First-principles data

## wurtzite GaN in P6_3mc, #186, Na on the Ga site (Na_Ga), charge +1, spin 3/2, about C3v symmetry, nucleus: Ga with 4 N at 1.92 to 1.96 Å, 1.96 Å from the atom with the most spin, mean of 3 alike
r2SCAN on HSE06 geometries results
⁶⁹Ga nuclear quadrupole coupling eQV_zz/h: 13.2 MHz
local spin population from Voronoi analysis: -0.005 electrons